1. La2O3 in No. 164, A-type structure, in tension along [10-10], other stresses relaxed: DFT (r2SCAN) strain perpendicular to both the pulling direction and [-12-10] at 26.2% axial extension -7.0 %, strain perpendicular to both the pulling direction and [-12-10] at 27.5% axial extension -10.4 %
2. alpha-Al2O3 in R-3c, H on O's site: DFT (r2SCAN) nearest-neighbour H–Al distance, charge state 0 1.64 Å, off-center displacement of H (charge state 0) 0.39 Å, nearest-neighbour H–Al distance, charge state -1 1.61 Å, off-center displacement of H (charge state -1) 1.74 Å
3. polar orthorhombic (Pca21) Hf0.5Zr0.5O2 with Lu on 18.8% of the cation sites and compensating vacancies on 4.69% of the O sites, cell and ions relaxed to zero stress, single Hf13Zr13Lu6O61 SQS cell: DFT (PBEsol) (remark: not checked against measurements; the polar phase is strongly distorted) unit-cell edge length a 5.228 Å, unit-cell parameter b 5.073 Å, lattice parameter c 5.113 Å
4. Cu4KAs2 in No. 166: DFT (r2SCAN) hexagonal lattice constant a 4.084 Å, c_hex 25.893 Å
5. AlN, H on the N site (HN), q = -2, off-site relaxation to a geometry resembling H_i + neighboring vacancy: DFT (r2SCAN) (remark: its structure depends on the supercell's size) on-site force constant of H along the softest direction 3.4 eV/Å², H self-force constant in the principal direction of intermediate stiffness 5.9 eV/Å², on-site force constant of H along the stiffest direction 7.9 eV/Å²
6. H abstraction from Si2H6* forming SiH3SiH2* and H* on Ru(0001) functionalized with 1.9 acac per nm², 1.59 nm² cell, acac: acetylacetonate: r2SCAN+rVV10//rev-vdW-DF2 (remark: the same calculation in rev-vdW-DF2 missed its lab check on clean surfaces' barriers; an adsorbate has partly split; it may split as it lands) activation barrier relative to the adsorbed reactant 0.02 eV
7. reaction Al(hfac)(CH3)* → Al(CH3)* + hfac* on Rh(111), hfac: hexafluoroacetylacetonate: RPBE//rev-vdW-DF2 (remark: this method puts whole depositions too far uphill) reaction energy for separately adsorbed reactants and products 0.97 eV
8. amorphous SiO2 surface bearing 4.1 OH groups per nm², reaction O-H* + Hf(MeCp)2Me(OMe) → O-Hf(MeCp)2(OMe)* + CH4 (Hf(MeCp)2Me(OMe) = methoxo(methyl)bis(methylcyclopentadienyl)hafnium) at a full inhibitor layer of (dimethylamino)trimethylsilane (bound by SiMe3(NMe2) + H* → SiC3H9* + C2H7N; 2.8 per nm²), less one molecule per cell,, surface cell area 1.45 nm²: r2SCAN+rVV10 (remark: one patch of a glass that a learned potential made; the slab has a lower form) q_Bader of the reacting O atom at the transition state -1.52 e, q_Bader of the reacting H atom at the transition state 0.52 e, q_Bader of the reacting Hf atom at the transition state 2.33 e, q_Bader of the reacting C atom at the transition state -0.51 e
9. polar orthorhombic (Pca21) HfO2 with In on 6.25% of the cation sites and compensating vacancies on 1.56% of the O sites, (111)-oriented film at +2% biaxial strain, single Hf30In2O63 special quasirandom structure: r2SCAN+rVV10 In effective coordination number 5.8, mean bond distance of In to its bonded neighbours 2.180 Å, Hf effective coordination number 6.6, mean bond distance of Hf to its bonded neighbours 2.138 Å, O effective coordination number 3.4, mean bond distance of O to its bonded neighbours 2.140 Å
10. WC in No. 187, unsupported nanowire of diameter 0.6 nm with its axis along [2-1-10], made, 8 atoms per unit cell, composition W4C4: RPBE on rescaled r2SCAN geometries N(EF) 0.591 states/(eV atom)
11. W(CO)6 adsorbed on the clean m-HfO2(-111) surface, undissociated, 0.76 molecules/nm²: HSE06-D3//r2SCAN+rVV10 (remark: not checked against measurements) adsorption energy, negative when adsorption is favourable -1.61 eV
12. surface dissociation step AlCl2I* + * → AlCl2* + I* on Al/Ir-terminated IrAl(110): optB88-vdW//rev-vdW-DF2 (remark: this method puts whole depositions too far uphill) reaction energy for separately adsorbed reactants and products -0.25 eV
13. free-standing (-101) slab of monoclinic (P21/c) ZrO2 with 6 cation layers, clean surface: one-shot HSE06 on r2SCAN+rVV10 orbitals and geometries (remark: not checked against measurements) surface energy per unit area (mean of both faces) 1.3 J/m2, total energy relative to the bulk m-phase (P21/c) 483.1 meV per cation
14. N2 adsorbed on the hydroxylated bixbyite Y2O3 (111) surface (3.1 bridging OH nm⁻²), undissociated, 0.52 molecules/nm²: RPBE-D3//r2SCAN+rVV10 (remark: not checked against measurements) adsorption energy, negative when adsorption is favourable -0.19 eV
15. 1T-PtSe2 monolayer, free-standing, with one top-side Se point vacancy and one Hf atom, initial adsorption site, atom arriving from below: r2SCAN+rVV10 Bader effective charge of Hf, positive for electron loss 1.59 e, m_Hirshfeld(Hf) 0.30 μ_B, net magnetic moment (spin) 2 μ_B, closest Hf–Se distance 2.45 Å, closest Hf–Pt distance 3.06 Å
16. the gas-phase dissociative electron attachment e⁻ + GeF2Cl → GeF2⁻ + Cl: ωB97M-V//ωB97X-D3(BJ) (remark: not checked against measurements) thermodynamic threshold energy at 0 K 0.85 eV
17. gaseous W(NH2)3, name: triamidotungsten: B2GP-PLYP-D3(BJ)//ωB97X-D3(BJ) doublet–quartet electronic energy gap (ED − EQ) 0.18 eV
18. indium gallium oxide (amorphous, 3 In per 1 Ga), Ga atom (bonded to 4 O; 3.65 Å from the defect) at interstitial H (charge -1; as H on metal; nearest metals In at 1.8 Å, In at 2.0 Å, Ga at 2.4 Å, In at 2.9 Å and In at 3.5 Å): DFT (r2SCAN) (remark: not checked against measurements; a learned potential made the glass; usually not the lowest form at this charge; includes a lasting rearrangement of the glass; without the cell's charged background, about 0.2 eV higher per unit of positive charge; with the core hole its sign may differ) initial-state Ga 1s core-level shift (CLS) from the mean Ga binding energy in the defect-free film 0.16 eV, initial-state Ga 1s core-level binding energy shift relative to the same atom in the defect-free structure -0.10 eV
19. N_O in a-InGaZnO4 (cooling rate 270 K/ps), mean over 5 sites with 1 In + 1 Ga + 2 Zn around the defect's anion, Fermi level at the conduction band minimum, against ½N2 and ½O2: hybrid DFT (HSE06) (remark: a learned potential made the glass; not checked against measurements, and a related check on crystals missed) charged-state formation energy (q = -1) 3.72 eV
20. diamond cubic Si in Fd-3m, Rh on Si's site: G0W0@r2SCAN + r2SCAN relaxation energies (remark: less sure for a partly filled d or f shell; not converged with the cell's size; not checked against measurements) transition level ε(+1/0) measured from the VBM 0.64 eV; vs observed: Si (Fd-3m): defect level below the conduction band = 0.57 eV (for Rh, donor, substitutional)
21. the transition state of the gas-phase abstraction Ni(tmeda)Cl2 + H → Ni(tmeda)Cl + HCl, doublet path; tmeda: tetramethylethylenediamine: ωB97X-D3(BJ) magnitude of ν_imag 132 cm^-1, d(Ni–H) of the additional bond between the reactants 1.62 Å, Ni-H MBO (additional reactant–reactant bond) 0.32, total Hirshfeld charge of the reactant 1 fragment -0.08 e, sum of atomic spin populations over the first reactant 1.02
22. AlNi in No. 221, Sc_Ni at the (110) APB, 1/2[1-11] translation, with the structure then moved off ideal parallel to the fault plane: DFT (r2SCAN) (remark: not checked against measurements) segregation energy at the site closest to the fault plane (negative = bound) -0.612 eV
23. a single H adatom on Ag(111): transition-state theory on PBEsol with r2SCAN+rVV10's prefactor (remark: the same calculation in r2SCAN+rVV10 missed its lab check on barriers; only a scale, as the barrier is under 3 kT) adatom hop rate per path along the easy diffusion direction at 250 °C 8.3e+11 s⁻¹, adatom hop rate per path along the easy diffusion direction at 400 °C 1.5e+12 s⁻¹
24. dissociation of Mo(N(CH3)2)* into Mo* and N(CH3)2* on Si-terminated Mo5Si3(110): optB88-vdW//rev-vdW-DF2 (remark: the same calculation in rev-vdW-DF2 missed its lab check) activation barrier relative to the adsorbed reactant 1.36 eV
25. isolated neutral Pd–Te diatomic system, in the lowest electronic state located: scalar-relativistic r2SCAN excitation energy from the lowest to the next electron configuration found at 0.35 Å 0.01 eV, excitation energy from the lowest to the next electron configuration found at 0.5 Å 0.82 eV, excitation energy from the lowest to the next electron configuration found at 0.6 Å 0.92 eV, excitation energy from the lowest to the next electron configuration found at 1.2 Å 0.14 eV, excitation energy from the lowest to the next electron configuration found at 1.3 Å 0.24 eV, excitation energy from the lowest to the next electron configuration found at 1.4 Å 0.43 eV
26. W(110) (clean) vs. a-SiO2 (4.1 OH nm⁻²), initial uptake of (cyclopentadienyl)tris(dimethylamido)hafnium after the inhibitor butanoic acid (100 Pa; a layer with a one-molecule gap in each cell wherever it stays), p_precursor = 10 Pa: transition-state theory on optB88-vdW//r2SCAN+rVV10 (no better than guessing on published processes) (remark: r2SCAN+rVV10 missed its lab check on sticking probabilities; first steps on ideal surfaces, not a film's selectivity; one patch of a glass that a learned potential made; the slab has a lower form; this approach missed its lab check on selectivity; uptake on SiO2 is rough; uptake on W(110) is rough) log10[uptake rate on W(110) / uptake rate on SiO2] at 150 °C -0.6, log10[uptake rate on W(110) / uptake rate on SiO2] at 250 °C -2.5, log10[uptake rate on W(110) / uptake rate on SiO2] at 350 °C -3.8
27. (Y, Nb) co-doped monoclinic ZrO2 (P21/c) with 3.12% Y and 3.12% Nb on the cation sites, cell and ions relaxed to zero stress, single Zr30YNbO64 SQS cell: HSE06 on r2SCAN+rVV10 geometries (remark: not checked against measurements) HOMO energy relative to the polar Pca2_1 phase, anion-aligned -0.01 eV, conduction-band-minimum shift from the polar Pca21 phase's value, anion-aligned -0.08 eV
28. gas-phase dissociative electron attachment e⁻ + iPrNH2 → CH3CHNH2 + CH3⁻, parent molecule: isopropylamine: r2SCAN-D4//ωB97X-D3(BJ) (remark: not checked against measurements) thermodynamic threshold energy at 0 K 3.23 eV
29. isolated neutral Rh–Te diatomic system, in the lowest electronic state located: scalar-relativistic r2SCAN excitation energy from the lowest to the next electron configuration found at 1.8 Å 0.12 eV, excitation energy from the lowest to the next electron configuration found at 2 Å 0.06 eV, excitation energy from the lowest to the next electron configuration found at 2.2 Å 0.03 eV
30. the reaction Cu(acac)2* → Cu(acac)* + acac* on Al-terminated θ-CuAl2(001) precovered with 1.1 acac per nm², 1.83 nm² cell, acac: acetylacetonate: optB88-vdW//rev-vdW-DF2 (remark: the same calculation in rev-vdW-DF2 missed its lab check on clean surfaces' barriers; the barrier may be far too high, as the path may not begin at the reactant's lowest pose; the surface itself rearranges; the clean surface's value is doubtful; it binds differently on the clean surface) transition-state destabilization relative to the clean surface, both energies referenced to the gas (positive = less stable) 0.55 eV
31. one Ge atom filling a single Co vacancy 4.1 Å beneath the Al/Co-terminated (110) facet of CoAl: r2SCAN+rVV10 on rescaled rev-vdW-DF2 geometries (remark: the same calculation in rev-vdW-DF2 missed its lab check on pure metals; the slab may have a lower magnetic state) substitution energy of Ge for Co relative to solid Ge and ferromagnetic bulk Co 2.83 eV
32. aqueous cleavage of the Ge-F bond of [GeF5-F]²⁻ by acid hydrolysis with H3O⁺, reactants plus 3 explicit H2O, etchant conc. 1 M, dissociative mechanism: ωB97M-V/SMD//B3LYP-D4 (remark: this method missed its lab check) electronic energy ΔE of the prereaction complex referenced to the free reactants -65.0 kJ mol⁻¹, electronic energy of the first transition state relative to the separated reactants (Ge-F breaks and H transfer) 7.3 kJ/mol, electronic energy of the intermediate relative to the separated reactants (with the bond broken and nothing in its place) 5.1 kJ/mol, TS2 electronic energy referenced to the free reactants (Ge-O bond-forming step) 10.0 kJ mol⁻¹, electronic energy of the product complex relative to the isolated reactants -50.7 kJ mol⁻¹